DFT results

Cu3InO2 (Pccm), neutral copper-on-indium antisite, 24-atom supercell, referenced to the pure elements by SOGGA11 (remark: doubtful: it includes the strain energy of another functional's geometry) -> defect formation energy 0.57 eV
Sn2VTiS8 (C2/m), neutral native vanadium interstitial, 24-atom supercell, referenced to the pure elements by r²SCAN -> defect formation energy -2.82 eV
Ga3PSb2 (R3), neutral Sb vacancy (site 2 of 2), 24-atom cell, from the pure elements by SCAN+rVV10 (remark: doubtful: it includes the strain energy of another functional's geometry) -> defect formation energy 2.10 eV
V4Ta3HfC8 (Pm), neutral vacant carbon site (site 7 of 8), 32-atom supercell, referenced to the pure elements by GGA-PBEsol -> defect formation energy 0.19 eV
Ti3WZrC5 (R3m), neutral tungsten-on-zirconium antisite, 40-atom supercell, referenced to the pure elements by TM (remark: doubtful: it includes the strain energy of another functional's geometry) -> defect formation energy 1.32 eV
ordered Ge0.75Si0.25C (Pm), neutral vacant carbon site (site 1 of 4), 32-atom supercell, referenced to the pure elements by PET-OMat-S (machine-learned potential) -> defect formation energy -1.38 eV
TaMoS3Se (P3m1), neutral S vacancy (site 6 of 6), 36-atom cell, from the pure elements by r²SCAN+D3(BJ)-ATM+SOC (remark: doubtful: it includes the strain energy of another functional's geometry) -> defect formation energy 3.01 eV
PdRa2O3 (Immm), neutral vacant oxygen site (next to 1 Pd), 30-atom supercell, referenced to the pure elements by GGA-PBEsol -> defect formation energy 3.40 eV
HfCuKS3 (Cmcm), neutral vacant copper site, 36-atom supercell, referenced to the pure elements by r²SCAN -> defect formation energy 1.16 eV
TaSnTiS6 (Cm), neutral native tin interstitial, 27-atom supercell, referenced to the pure elements by optB88-vdW (remark: doubtful: it includes the strain energy of another functional's geometry) -> defect formation energy 1.52 eV
MgTi2Pd4Zn (R-3m), neutral Zn vacancy, 32-atom cell, from the pure elements by r²SCAN+SOC -> defect formation energy 1.96 eV
Al9CuNiPt4 (Cm), neutral vacant aluminum site (site 1 of 9), 45-atom supercell, referenced to the pure elements by HSE (remark: doubtful: it includes the strain energy of another functional's geometry) -> defect formation energy 1.52 eV